PET-MAD-S 1.6 (machine-learned potential) run on TaSb₂VO₁₀ (Amm2), +2.25% biaxial strain in (010), no Poisson relaxation finished: strain-induced change in total energy = 12.12 meV/atom, ⟨σ∥⟩ (tension positive) = 5.203 GPa
PET-OMat-S (machine-learned potential) run on CuCrO₂ (C2/m), [001] axis strained uniaxially by +1.6% (remark: doubtful) finished: strain-induced change in total energy = 1.277 meV/atom, tension-positive uniaxial stress = 2.779 GPa
DFT-PBE run on In₂GeHfO₇ (Cm), (001) plane strained biaxially by +3% finished: strain-induced change in total energy = 14.34 meV/atom, ⟨σ∥⟩ (tension positive) = 5.016 GPa
PET-OMAD-S (machine-learned potential) run on Ag8SnSe6 (Pmn21), +1.8% shear strain between [010] and [001] finished: strain-induced change in total energy = 0.248 meV/atom, shear stress = 0.186 GPa
DFT-PBEsol run on MgO (Fm-3m), (111) plane strained biaxially by +0.8% finished: strain-induced change in total energy = 1.433 meV/atom, ⟨σ∥⟩ (tension positive) = 3.021 GPa
DFT (r2SCAN) run on ordered Sn₀.₅Ge₀.₅O₂ (P2/c), (100) plane strained biaxially by -3.6% finished: strain-induced change in total energy = 31.48 meV/atom, ⟨σ∥⟩ (tension positive) = -13.91 GPa
DFT (LDA) run on Na₂HgO₂ (I4/mmm), (001) plane strained biaxially by +2.4% finished: strain-induced change in total energy = 5.736 meV/atom, ⟨σ∥⟩ (tension positive) = 2.541 GPa
SevenNet-l3i5 (machine-learned potential) run on LaYAl₂O₆ (I-42m), [001] axis strained uniaxially by -1% finished: strain-induced change in total energy = 0.840 meV/atom, tension-positive uniaxial stress = -2.499 GPa
PET-OMat-S (machine-learned potential) run on rock salt TiN, (110) plane strained biaxially by -1.5% finished: strain-induced change in total energy = 7.037 meV/atom, ⟨σ∥⟩ (tension positive) = -7.999 GPa
PET-OMAD-S (machine-learned potential) run on Cs2Sn4Cl5Br5 (Cm), -1.2% uniaxial strain along [100] finished: strain-induced change in total energy = 0.396 meV/atom, tension-positive uniaxial stress = -0.349 GPa
PBE+D3(BJ) run on P-Cu₂WS₄, +3% biaxial strain in (001), no Poisson relaxation finished: strain-induced change in total energy = 14.53 meV/atom, ⟨σ∥⟩ (tension positive) = 3.451 GPa
PET-MAD-S 1.6 (machine-learned potential) run on ordered Sn₀.₅Ge₀.₅ (I-4m2), +2% strain along [110], no Poisson relaxation finished: strain-induced change in total energy = 3.204 meV/atom, tension-positive uniaxial stress = 2.142 GPa
PET-OMAD-S (machine-learned potential) run on ordered Ga₀.₇₅Al₀.₂₅N (P3m1), [0001] axis strained uniaxially by -0.8% finished: strain-induced change in total energy = 0.786 meV/atom, tension-positive uniaxial stress = -2.739 GPa
EAM (force field) run on Fe₆PtCo (P4/mmm), (110) plane strained biaxially by +3% finished: strain-induced change in total energy = 13.43 meV/atom, ⟨σ∥⟩ (tension positive) = 6.203 GPa
PET-OMat-S (machine-learned potential) run on rock-salt SnSe (Fm-3m), -2.4% biaxial strain in the (110) plane finished: strain-induced change in total energy = 8.296 meV/atom, ⟨σ∥⟩ (tension positive) = -2.084 GPa
DFT (r2SCAN) run on ordered Cd₀.₅Zn₀.₅Te (Pmn2₁), (001) plane strained biaxially by +2% finished: strain-induced change in total energy = 6.614 meV/atom, ⟨σ∥⟩ (tension positive) = 1.684 GPa
PET-OMat-S (machine-learned potential) run on ordered SnSe₀.₅Te₀.₅ (R-3m), [1-100] axis strained uniaxially by +4.5% finished: strain-induced change in total energy = 6.600 meV/atom, tension-positive uniaxial stress = 1.622 GPa
DFT-PBE run on ordered Si₁.₅Ge₀.₅C (Imm2), -3% biaxial strain in (001), no Poisson relaxation (remark: doubtful) finished: strain-induced change in total energy = 25.78 meV/atom
DFT-PBE run on ordered PbS₀.₅Se₀.₅ (R-3m), (11-20) plane strained biaxially by +2% finished: strain-induced change in total energy = 6.241 meV/atom, ⟨σ∥⟩ (tension positive) = 1.731 GPa
PET-OMat-S (machine-learned potential) run on AlB2-type NbB2 (P6/mmm), +0.5% uniaxial strain along [1-100] finished: strain-induced change in total energy = 0.329 meV/atom, tension-positive uniaxial stress = 2.341 GPa
GFN1-xTB (tight binding) run on ordered Sn₀.₂Ge₀.₈ (I-4m2), sheared by +2.25% between the [100] and [001] axes finished: strain-induced change in total energy = 1.381 meV/atom, shear stress = 0.727 GPa
MACE-MPA-0 (machine-learned potential) run on EuCo₂Si₂ (I4/mmm), -3% biaxial strain in (001), no Poisson relaxation finished: strain-induced change in total energy = 27.01 meV/atom, ⟨σ∥⟩ (tension positive) = -9.969 GPa
PET-OMAD-S (machine-learned potential) run on ScCu₂GaO₄ (P312), (0001) plane strained biaxially by +1.5% finished: strain-induced change in total energy = 3.857 meV/atom, ⟨σ∥⟩ (tension positive) = 3.403 GPa
PET-OMat-S (machine-learned potential) run on BaFe₂S₄ (P6₃22), [11-20] axis strained uniaxially by -1% finished: strain-induced change in total energy = 0.132 meV/atom, tension-positive uniaxial stress = -0.170 GPa
MACE-MPA-0+D3(BJ) (machine-learned potential) run on zinc-blende GaSb (F-43m), +0.8% biaxial strain in the (110) plane finished: strain-induced change in total energy = 1.215 meV/atom, ⟨σ∥⟩ (tension positive) = 0.843 GPa
SevenNet-l3i5 (machine-learned potential) run on Eu₂PtAu (Fm-3m), (001) plane strained biaxially by +2.4% finished: strain-induced change in total energy = 6.850 meV/atom, ⟨σ∥⟩ (tension positive) = 1.815 GPa
PET-MAD-S 1.6 (machine-learned potential) run on MgRh₆P₄ (P-6m2), (0001) plane strained biaxially by -1% finished: strain-induced change in total energy = 2.390 meV/atom, ⟨σ∥⟩ (tension positive) = -2.817 GPa
DFT (r2SCAN) run on InGaAlP₃ (P3m1), (0001) plane strained biaxially by -2% finished: strain-induced change in total energy = 10.07 meV/atom, ⟨σ∥⟩ (tension positive) = -3.753 GPa
DFT-PBEsol run on ordered Sn₀.₂₅Si₀.₇₅ (Fmm2), [001] axis strained uniaxially by +3% finished: strain-induced change in total energy = 5.591 meV/atom, tension-positive uniaxial stress = 2.527 GPa
DFT (r2SCAN) run on ordered In₀.₇₅Al₀.₁₂₅Ga₀.₁₂₅S (Amm2), (010) plane strained biaxially by -1.2% finished: strain-induced change in total energy = 1.490 meV/atom, ⟨σ∥⟩ (tension positive) = -0.754 GPa
DFT-PBEsol run on GeSn₂N₄ (P2₁/m), sheared by +3.6% between the [100] and [010] axes finished: strain-induced change in total energy = 1.960 meV/atom, shear stress = 1.151 GPa
DFT (LDA) run on ordered Sn₀.₅Ge₀.₂₅Si₀.₂₅ (C2/m), (100) plane strained biaxially by +4.5% finished: strain-induced change in total energy = 40.94 meV/atom, ⟨σ∥⟩ (tension positive) = 5.124 GPa